DFT results

the reaction Ru(cymene)(tmm)* + O* → Ru(cyclo[C(C(CH3)2)CHCHC(CH3)CHCH])(tmm)* + OH* on Ru(0001) precovered with 7.5 O per nm² (1.59 nm² cell, cymene: p-cymene, tmm: trimethylenemethane) was studied in rev-vdW-DF2 (remark: this method missed its lab check on clean surfaces' barriers; the clean surface's cell may differ in width; the clean surface's value is doubtful), where its coverage-induced shift of the transition-state energy from its clean-surface value, both relative to the gas phase equals 0.86 eV.